Within DFT-PBEsol, Sn3Ba2 [Immm, No. 71] is found to have a ρ of 6.065 g/cm^3, an average nearest-neighbor distance of 3.250 Å, a length of lattice vector a of 5.031 Å, a cell parameter along the b axis of 6.535 Å, a c-axis length of 10.51 Å and a mean distance between the Sn site and its first-shell neighbors of 3.051 Å. Zn4S3Se [Cmmm] was studied in DFT-PBEsol, where its ρ equals 5.502 g/cm^3, its average nearest-neighbor distance equals 2.524 Å, its length of lattice vector a equals 7.211 Å, its cell parameter along the b axis equals 10.19 Å, its c-axis length equals 3.588 Å and its mean bond length between the Zn site and its 6 nearest neighbours equals 2.545 Å. Within DFT-PBE, InPS3 [Immm, No. 71] is found to have a ρ of 3.069 g/cm^3, an average nearest-neighbor distance of 2.288 Å, a length of lattice vector a of 7.128 Å, a c-axis length of 9.061 Å and a mean bond length between the In site and its 4 nearest neighbours of 3.291 Å. Within DFT-r2SCAN, Ru2BiNaO6 [P4/mmm, No. 123] is found to have a ρ of 7.415 g/cm^3, an average nearest-neighbor distance of 2.084 Å, a length of lattice vector a of 3.975 Å, a c-axis length of 7.515 Å and a mean bond length between the Na site and its 12 nearest neighbours of 2.867 Å.